We ran HSE06 hybrid DFT on an O vacancy near the interface of amorphous Al2O3 on amorphous SiO2 (3.2 Å into the amorphous Al2O3 from interface 2, at a site bonded to 3 Al) (remark: one site in one model; a metastable level; not converged with the cell's size; this method missed its lab check; includes rebonding) and found that its unrelaxed trap level (+1 → 0, initial-state geometry) above the valence band top of amorphous Al<sub>2</sub>O<sub>3</sub> is 5.26 eV, its E(q = 0, geometry of q = +1) − E(q = 0, relaxed geometry) is 2.09 eV, its unrelaxed trap level (0 → +1, initial-state geometry) above the valence band top of amorphous Al<sub>2</sub>O<sub>3</sub> is 0.43 eV, its E(q = +1, geometry of q = 0) − E(q = +1, relaxed geometry) is 2.75 eV and its configuration coordinate displacement ΔQ for the +1/0 transition is 16.0 amu^½ Å.